Calculated properties

[r2SCAN] oxygen vacancy (V_O) in the vicinity of the β-Ga2O3(-201)/amorphous Al2O3 interface, 6.0 Å into the β-Ga2O3 from interface 2, total charge +1, reaction: H in the O vacancy → the vacancy + H on a nearby anion (remark: one path at one site in one model; not checked against measurements): barrier for the forward reaction = 1.82 eV, backward barrier = 0.84 eV, reaction energy ΔEr (EFS − EIS) = 0.98 eV
[r2SCAN-D4/SMD//B3LYP-D4 with 12 explicit outer waters] the aqueous equilibrium [Mn(H2O)6]²⁺ + I⁻ ⇌ [MnI(H2O)5]⁺ + H2O (remark: the same calculation in ωB97M-V/SMD missed its lab check; the method's mean absolute error on like measurements is 2.9 log units): log stability constant (log₁₀ K) at 25 °C = -1.3
[PBEsol] orthorhombic Pca2_1 Hf0.5Zr0.5O2 with Al and Gd on 6.25% and 6.25% of the cation sites and compensating V_O on 3.12% of the O sites, no applied stress, one quasirandom Hf14Zr14Al2Gd2O62 supercell, single-domain homogeneous reversal, Pbcm-mediated, O crossing from one side of the cation planes to the other (remark: not checked against measurements): ferroelectric switching barrier = 147.1 meV per formula unit, ΔE between final and initial polarization states, E_final − E_initial, with dopants kept on their original sites = 7.0 meV per formula unit, spontaneous polarisation along c, taken as half the switched charge = 76.7 μC cm⁻²
[r2SCAN on PBEsol geometries] ruthenium metal (space group P63/mmc, no. 194), Br randomly substituted for Ru, concentration of 6.2 per 100 host sites: density of states at the Fermi level = 0.83 states/(eV atom)